Computed values

formula & symmetry & theory & result \\
\hline
LiCe$_2$Br$_6$ & C2/m & r²SCAN+rVV10 & CB effective mass m$_n$* within the layers 18 m₀; conduction-band density-of-states effective mass 12 m₀; CB effective density of states at 300 K 1.1e+21 cm⁻³; splitting between the lowest CB and the next like-spin CB 0.00 eV; energy separation to the opposite-spin conduction band minimum 0.21 eV; hole eff. mass 15 m₀ \\
USe2Br2 & C2/m, No. 12 & r²SCAN+rVV10 & CB effective mass m$_n$* within the layers 15 m₀; conduction-band density-of-states effective mass 8.7 m₀; CB effective density of states at 300 K 6.5e+20 cm⁻³; splitting between the lowest CB and the next like-spin CB 0.00 eV; m$_{dh}$* 25 m₀; N$_V$ (300 K) 3.1e+21 cm⁻³ \\